formula	system	functional	remark	result
the reaction SiH3F* → SiH3* + F* on Ni/Si-terminated NiSi(010) (axes b < a < c)	-	rev-vdW-DF2	not checked against measurements; a pose with a barely broken bond is lower	Δ$_r$E for separately adsorbed species -0.46 eV
reaction Zr(cyclo[C(CH2)CHCHCHCH])(CH3O)(MeCp)(CH3)* → Zr(CH3O)(MeCp)(CH3)* + cyclo[C(CH2)CHCHCHCH]* on Si-terminated ZrSi2(021) (axes c < a < b)	-	rev-vdW-DF2	this method puts whole depositions too far uphill	Δ$_r$E for separately adsorbed species -1.09 eV
AlN(10$\bar{1}$0) with full OH coverage of the surface Al sites and full H coverage of the surface N sites (one per site)	reaction O-H* + Ti(NMe2)4 → O-Ti(NMe2)3* + HNMe2 (first ligand exchange), periodic surface cell, 0.93 nm²	rev-vdW-DF2//r2SCAN+rVV10	not checked against measurements; other bonds change too	reaction energy with both reactants and products at infinite separation -1.24 eV; reaction energy from separated reactants to adsorbed products, before desorption -1.22 eV; desorption energy of the volatile product -0.02 eV
elementary step CF* -> C* + F* on the Rh(100) surface	-	optB88-vdW//rev-vdW-DF2	not checked against measurements	Δ$_r$E for separately adsorbed species -0.43 eV
*MoO$_2$I$_2$ + *Al → *MoO$_2$I + *AlI on Mo(111)	-	rev-vdW-DF2	this method puts whole depositions too far uphill; a bond is so stretched that an adsorbate may be little more than its pieces; a pose with a barely broken bond is lower	Δ$_r$E for separately adsorbed species 0.55 eV
splitting of surface-bound C$_2$H$_2$ into surface-bound CHC and H on the Al/Rh-terminated (110) face of RhAl already carrying 15.8 adsorbed aluminum atoms per square nanometer	cell cross-section 1.01 nm^2	optB88-vdW//rev-vdW-DF2	not checked against measurements; the surface itself rearranges; an adsorbed state may be short-lived	Δ$_r$E for separately adsorbed species 0.53 eV
reaction Zr(N(CH3)2)* → Zr* + N(CH3)2* on Al-terminated D023-ZrAl3(110)	-	RPBE//rev-vdW-DF2	this method puts whole depositions too far uphill	Δ$_r$E for separately adsorbed species 0.25 eV
InGaZnO$_4$ in the amorphous state	reaction Zn-O + NH3 → Zn-NH2 + H-O of one molecule with one Zn-O bond, typical-bond average, N = 3	rev-vdW-DF2 on r2SCAN+rVV10 geometries	the same calculation in r2SCAN+rVV10 missed its lab check on reaction energies; a learned potential made the glass; the search is unsure in glasses with a metal; at some sites the attacked bond doesn't fully break	overall reaction energy from the free gas molecule and guest-free glass to the product (negative if downhill) 1.68 eV
the reaction SiClI* → SiI* + Cl* on Si/Ti-terminated C54-TiSi2(131) (axes a < b < c)	-	rev-vdW-DF2	not checked against measurements	Δ$_r$E for separately adsorbed species -0.54 eV
alpha-AlF$_3$ (01$\bar{1}$2), 5-fold coordinated site	ligand transfer F* + Si(CH3)3(NMe2) → NMe2* + SiF(CH3)3, which hands NMe2 to a top Al atom (originally bonded to 5 F), 1.92 nm^2 surface supercell	RPBE//r2SCAN+rVV10	not checked against measurements; the product has a lower form	energy of the separated products relative to the separated reactants 1.32 eV; energy to desorb the gaseous product 0.21 eV
otherwise clean AlAs(110) surface	reaction C2H5* + H* → C2H6(g) (recombinative desorption) at two top atoms that face each other across a trough (Al-C2H5 and As-H), periodic surface cell, 1.36 nm²	ωB97M-V//r2SCAN+rVV10	not checked against measurements	overall reaction energy, products separated -0.38 eV; pre-desorption reaction energy (to adsorbed products) -0.74 eV; desorption energy of the volatile product 0.35 eV
the reaction SiH2Cl2* → SiH2Cl* + Cl* on Si-terminated PtSi(011) (axes b < a < c) precovered with 3.8 CH2CHCH2 per nm²	1.58 nm² cell	r2SCAN+rVV10//rev-vdW-DF2	not checked against measurements	Δ$_r$E for separately adsorbed species -0.70 eV